DFT results

Calculations on the reaction Ru(chd)(CO)3 → Ru(CO)3* + chd* (with further changes of bonds; Ru(chd)(CO)3 = tricarbonyl(1,3-cyclohexadiene)ruthenium) on bare C54-TiSi2(001) (1.57 nm² cell, gas at 10 Pa) with transition-state theory on r²SCAN+rVV10 (remark: this method missed its lab check on sticking probabilities; a lower path may exist; includes a rearrangement of the surface; other bonds change too; the adsorbed molecule has a nearly broken bond; the product can fall back, so it assumes a further step that takes 1 s; the slab has a lower form) yield a log10 of the net rate per site in s⁻¹, ignoring competing reactions (150 °C) of -3.1, a log10 of the net rate per site in s⁻¹, ignoring competing reactions (250 °C) of -2.0, a log10 of the net rate per site in s⁻¹, ignoring competing reactions (350 °C) of -1.3 and a log10 of the net rate per site in s⁻¹, ignoring competing reactions (450 °C) of -0.7.
Calculations on the reaction C3H9OSi* + H2O → C3H10OSi + OH* at a full inhibitor layer of (dimethylamino)trimethylsilane (bound by SiMe3(NMe2) + H* → SiC3H9* + C2H7N; 2.5 per nm²) on amorphous HfO2 with 6.7 OH per nm² (1.19 nm² cell, gas at 10 Pa) with transition-state theory on r²SCAN+rVV10 (remark: this method missed its lab check on layers' densities and losses; one patch of a glass that a learned potential made) yield a log10 of the net rate per site in s⁻¹, ignoring competing reactions (150 °C) of -0.1, a log10 of the net rate per site in s⁻¹, ignoring competing reactions (250 °C) of 0.0, a log10 of the net rate per site in s⁻¹, ignoring competing reactions (350 °C) of 0.1 and a log10 of the net rate per site in s⁻¹, ignoring competing reactions (450 °C) of 0.2.
With transition-state theory on HSE06-D3(BJ)//r²SCAN+rVV10, we obtain for the reaction O-H* + HfCl4 → O-HfCl3* + HCl at a full inhibitor layer of bis(dimethylamino)dimethylsilane (bound by SiMe2(NMe2)2 + H* → SiC4H12N* + C2H7N; 2.1 per nm²) on amorphous SiO₂ with 4.1 OH/nm² (1.45 nm² cell, gas at 10 Pa) (remark: not checked against measurements; from a constrained structure, not a true saddle; one patch of a glass that a learned potential made; the slab has a lower form; the top may be a constrained point on the way into the layer; with estimated vibrations) a log10 of the net rate per site in s⁻¹, ignoring competing reactions (150 °C) of 4.1, a log10 of the net rate per site in s⁻¹, ignoring competing reactions (250 °C) of 3.9 and a log10 of the net rate per site in s⁻¹, ignoring competing reactions (350 °C) of 3.4.
Calculations on the reaction Mo(PhEt)2 → Mo(PhEt)* + PhEt* (Mo(PhEt)2 = bis(ethylbenzene)molybdenum) at a full inhibitor layer of acetylacetone (enol) (bound by Hacac → C5H7O2* + ½ H2; 3.4 per nm²) on bare (100) face of TiN (1.78 nm² cell, gas at 10 Pa) with transition-state theory on optB88-vdW//r²SCAN+rVV10 (remark: not checked against measurements; a surface atom is drawn up, over an unknown barrier; from a constrained structure, not a true saddle; the final products' energy is unknown; with estimated vibrations) yield a log10 of the net rate per site in s⁻¹, ignoring competing reactions (150 °C) of -85.6, a log10 of the net rate per site in s⁻¹, ignoring competing reactions (250 °C) of -69.6 and a log10 of the net rate per site in s⁻¹, ignoring competing reactions (350 °C) of -58.7.
With transition-state theory on optB88-vdW//r²SCAN+rVV10, we obtain for the reaction Ru(EtCp)(dmpd) → C14H19Ru* + H* (by C-H scission; Ru(EtCp)(dmpd) = (2,4-dimethylpentadienyl)(ethylcyclopentadienyl)ruthenium) at a full inhibitor layer of butanal (bound by butanal → C4H7O* + ½ H2; 3.8 per nm²) on clean Ru(0001) surface (1.57 nm² cell, gas at 10 Pa) (remark: not checked against measurements; assumes that the H is carried off; with estimated vibrations) a log10 of the net rate per site in s⁻¹, ignoring competing reactions (150 °C) of -5.9, a log10 of the net rate per site in s⁻¹, ignoring competing reactions (250 °C) of -5.0 and a log10 of the net rate per site in s⁻¹, ignoring competing reactions (350 °C) of -4.4.
Calculations on the reaction O-H* + MoCl5 → O-MoCl4* + HCl at a full inhibitor layer of 1,2,4-triazole (bound by triazole + OH* → C2H2N3* + H2O; 2.7 per nm²) on amorphous Al₂O₃ with 7.2 OH/nm² (1.11 nm² cell, gas at 10 Pa) with transition-state theory on rev-vdW-DF2//r²SCAN+rVV10 (remark: not checked against measurements; one patch of a glass that a learned potential made; the slab has a lower form; with estimated vibrations) yield a log10 of the net rate per site in s⁻¹, ignoring competing reactions (250 °C) of 0.7, a log10 of the net rate per site in s⁻¹, ignoring competing reactions (400 °C) of 1.2 and a log10 of the net rate per site in s⁻¹, ignoring competing reactions (550 °C) of 0.9.
With transition-state theory on HSE06-D3(BJ)//r²SCAN+rVV10, we obtain for the reaction N-H* + HfCp(NMe2)3 → N-Hf(C5H5)(NMe2)2* + HNMe2 (HfCp(NMe2)3 = (cyclopentadienyl)tris(dimethylamido)hafnium) at a full inhibitor layer of 1,2,4-triazole (bound by triazole + NH2* → C2H2N3* + NH3; 3.4 per nm²), less one molecule per cell, on amorphous Si3N4 with 4.3 NH2 and 4.3 NH per nm² (1.16 nm² cell, gas at 10 Pa) (remark: not checked against measurements; a lower path may exist; an unconfirmed saddle; its edge-sharing tetrahedra may be unusually reactive; one patch of a glass that a learned potential made; the slab has a lower form; with estimated vibrations) a log10 of the net rate per site in s⁻¹, ignoring competing reactions (150 °C) of -10.7, a log10 of the net rate per site in s⁻¹, ignoring competing reactions (250 °C) of -9.7 and a log10 of the net rate per site in s⁻¹, ignoring competing reactions (350 °C) of -9.0.
With transition-state theory on r²SCAN+rVV10, we obtain for the reaction O-H* + Hf(NMe2)4 → O-Hf(NMe2)3* + HNMe2 (Hf(NMe2)4 = tetrakis(dimethylamido)hafnium) at a full inhibitor layer of acetic acid (bound by AcOH + OH* → C2H3O2* + H2O; 4.5 per nm²), less one molecule per cell, on hydroxylated monoclinic ZrO₂ (1̄11) surface with a bridging OH density of 4.5 nm⁻² (1.33 nm² cell, gas at 10 Pa) (remark: not checked against measurements; from a constrained structure, not a true saddle; with estimated vibrations) a log10 of the net rate per site in s⁻¹, ignoring competing reactions (150 °C) of 4.0, a log10 of the net rate per site in s⁻¹, ignoring competing reactions (250 °C) of 2.1 and a log10 of the net rate per site in s⁻¹, ignoring competing reactions (350 °C) of 0.4.
With transition-state theory on optB88-vdW//r²SCAN+rVV10, we obtain for the reaction O-H* + Ru(EtCp)2 → O-Ru(EtCp)* + EtCpH (Ru(EtCp)2 = bis(ethylcyclopentadienyl)ruthenium) at a full inhibitor layer of (dimethylamino)trimethylsilane (bound by SiMe3(NMe2) + H* → SiC3H9* + C2H7N; 3.4 per nm²), less one molecule per cell, on amorphous TiO₂ with 4.1 OH/nm² (1.46 nm² cell, gas at 10 Pa) (remark: not checked against measurements; one patch of a glass that a learned potential made; with estimated vibrations) a log10 of the net rate per site in s⁻¹, ignoring competing reactions (150 °C) of -11.3, a log10 of the net rate per site in s⁻¹, ignoring competing reactions (250 °C) of -9.4 and a log10 of the net rate per site in s⁻¹, ignoring competing reactions (350 °C) of -8.1.
Calculations on the reaction [C5H14NSi]* + GaMe3 → Me* + [C5H14NSi]GaMe2* (GaMe3 = trimethylgallium) at a full inhibitor layer of (dimethylamino)trimethylsilane (bound by SiMe3(NMe2) → SiC5H14N* + ½ H2; 2.0 per nm²) on bare Mo(110) (1.54 nm² cell, gas at 10 Pa) with transition-state theory on r²SCAN+rVV10 (remark: not checked against measurements; from a constrained structure, not a true saddle; the product can fall back, so it assumes a further step that takes 1 s; with estimated vibrations) yield a log10 of the net rate per site in s⁻¹, ignoring competing reactions (150 °C) of -15.9, a log10 of the net rate per site in s⁻¹, ignoring competing reactions (250 °C) of -15.6 and a log10 of the net rate per site in s⁻¹, ignoring competing reactions (350 °C) of -15.3.
Calculations on the reaction [C6H6N]* + RuCp2 → C5H5* + [C6H6N]Ru(C5H5) (RuCp2 = bis(cyclopentadienyl)ruthenium) at a full inhibitor layer of aniline (bound by aniline → C6H6N* + ½ H2; 5.4 per nm²) on clean Cu(111) surface (1.48 nm² cell, gas at 10 Pa) with transition-state theory on optB88-vdW//r²SCAN+rVV10 (remark: not checked against measurements; a higher saddle may lie on the way; a surface atom is drawn up, over an unknown barrier; an inhibitor lifts off the surface, over an unknown barrier; from a constrained structure, not a true saddle; includes a rearrangement of the surface; the products lie above the transition state; the top may be a constrained point on the way into the layer; with estimated vibrations) yield a log10 of the net rate per site in s⁻¹, ignoring competing reactions (150 °C) of -33.8, a log10 of the net rate per site in s⁻¹, ignoring competing reactions (250 °C) of -26.4 and a log10 of the net rate per site in s⁻¹, ignoring competing reactions (350 °C) of -21.5.
Calculations on the reaction Mo(CO)6 → Mo(CO)5* + CO* at a full inhibitor layer of butylphosphonic acid (bound by BuPO3H2 → PC4H10O3* + ½ H2; 5.4 per nm²), less one molecule per cell, on clean W(110) surface (1.48 nm² cell, gas at 10 Pa) with transition-state theory on rev-vdW-DF2//r²SCAN+rVV10 (remark: not checked against measurements; a higher saddle may lie on the way; from a constrained structure, not a true saddle; other bonds change too; the inhibitors move aside, over an unknown barrier; the reference layer relaxed to a lower form; with estimated vibrations) yield a log10 of the net rate per site in s⁻¹, ignoring competing reactions (150 °C) of -31.3, a log10 of the net rate per site in s⁻¹, ignoring competing reactions (250 °C) of -25.9 and a log10 of the net rate per site in s⁻¹, ignoring competing reactions (350 °C) of -22.1.